First-principles data

Task: estimate the DFT-PBEsol result for CsGeO6I [P312] (remark: doubtful).
Answer: hole mass (harmonic mean over directions) 2.777 m_e

Task: estimate the DFT (r2SCAN) result for MgSn2S2Se [I4/mmm].
Answer: hole mass (harmonic mean over directions) 0.200 m_e and median energy of the optical transitions 3.183 eV

Q: What does mTASK give for AlAsSnSe [P3m1]?
A: The hole mass (harmonic mean over directions) is 0.502 m_e.

Task: estimate the DFT-PBEsol result for K2AuH5 [I4mm].
Answer: hole mass (harmonic mean over directions) 2.022 m_e, shear modulus (Hill average) 8.16 GPa, Young's modulus (Hill average) 20.74 GPa, elastic constant C11 24.52 GPa and elastic constant C12 10.19 GPa

Q: What does HISS+SOC give for ordered Sc2S2Te0.5Se0.5 [C2/m] (remark: doubtful)?
A: The hole mass (harmonic mean over directions) is 0.372 m_e.

Task: estimate the DFT (LDA) result for IrPSe [P2_13].
Answer: hole mass (harmonic mean over directions) 0.462 m_e, shear modulus (Hill average) 123.6 GPa, Young's modulus (Hill average) 308.2 GPa, elastic constant C11 425.1 GPa and elastic constant C12 91.78 GPa

Task: estimate the DFT (LDA) result for ordered In0.125Ga0.375Al0.5P [R3m].
Answer: hole mass (harmonic mean over directions) 0.406 m_e

Q: What does r2SCAN+rVV10+SOC give for CaSiF6 [Fm-3m] (remark: doubtful)?
A: The hole mass (harmonic mean over directions) is 4.773 m_e.

Q: What does DFT-PBEsol give for Pb4CdSe5 [R-3m] (remark: doubtful: the gap is so narrow that the bands may be inverted)?
A: The hole mass (harmonic mean over directions) is 0.162 m_e.

Task: estimate the r2SCAN+D4 result for In2GaBAs4 [Pmm2] (remark: doubtful: the gap is so narrow that the bands may be inverted).
Answer: hole mass (harmonic mean over directions) 0.051 m_e

Q: What does r2SCAN+D3(BJ) give for ordered P2Se0.25S0.75 [P1]?
A: The hole mass (harmonic mean over directions) is 0.634 m_e, the highest zone-centre vibration of the computed cell is 526.1 cm⁻¹ and the energy of mixing from P2Se and P2S in the C2/m structure is 0.438 meV/atom.

Q: What does DFT-PBEsol give for Li3Lu2ScTe6 [P-31m]?
A: The hole mass (harmonic mean over directions) is 0.268 m_e, the shear modulus (Hill average) is 26.33 GPa, the Young's modulus (Hill average) is 63.85 GPa, the highest zone-centre vibration of the computed cell is 294.2 cm⁻¹, the energy of mixing from LiLuTe2 and LiScTe2 in the P-3m1 structure is 2.653 meV/atom and the Poisson's ratio (Hill average) is 0.212.

Q: What does DFT (LDA) give for ordered Li3Sb0.5As0.5 [P4/nmm] ((2+2) SL)?
A: The hole mass (harmonic mean over directions) is 0.312 m_e.

Task: estimate the DFT-PBEsol result for ZnSiSb2 [Pna2_1].
Answer: hole mass (harmonic mean over directions) 0.115 m_e, shear modulus (Hill average) 31.88 GPa, Young's modulus (Hill average) 80.48 GPa, Poisson's ratio (Hill average) 0.262 and longitudinal speed of sound in a polycrystal 4.372 km/s

Q: What does DFT-PBEsol give for AuAlO2 [Pna2_1]?
A: The hole mass (harmonic mean over directions) is 1.750 m_e, the shear modulus (Hill average) is 26.70 GPa, the Young's modulus (Hill average) is 73.26 GPa, the Poisson's ratio (Hill average) is 0.372 and the longitudinal speed of sound in a polycrystal is 4.108 km/s.

Task: estimate the rVV10 result for ordered In2Se2.5S0.5 [Cm] (remark: doubtful: the gap is so narrow that the bands may be inverted).
Answer: hole mass (harmonic mean over directions) 0.584 m_e

Q: What does r2SCAN+D3(BJ) give for Y2H2Te3Se [Pm]?
A: The hole mass (harmonic mean over directions) is 0.373 m_e, the highest zone-centre vibration of the computed cell is 2104 cm⁻¹ and the energy of mixing from YHSe2 and YHTe2 in the P21/m structure is 13.16 meV/atom.

Q: What does WC give for KNa2VSe4 [I-42m]?
A: The hole mass (harmonic mean over directions) is 0.881 m_e.

Q: What does SCAN give for ZnAlPS [R3m]?
A: The hole mass (harmonic mean over directions) is 0.386 m_e.

Q: What does DFT-PBEsol give for Pb2LaNbO6 [I4/m]?
A: The hole mass (harmonic mean over directions) is 0.646 m_e.

Q: What does DFT (r2SCAN) give for ordered KSbS0.5TeSe0.5 [P1]?
A: The hole mass (harmonic mean over directions) is 1.112 m_e.

Q: What does PBEsol+D3(BJ) give for MgHg2Cl6 [C2/m] (remark: doubtful)?
A: The hole mass (harmonic mean over directions) is 2.153 m_e.

Task: estimate the DFT (r2SCAN) result for SnGe3SSe3 [R3m] (remark: doubtful: it relaxed to a cell whose proportions differ from the given one's by over 8%).
Answer: hole mass (harmonic mean over directions) 0.387 m_e

Task: estimate the r2SCAN+SOC result for KBaBiI6 [P312] (remark: doubtful).
Answer: hole mass (harmonic mean over directions) 2.218 m_e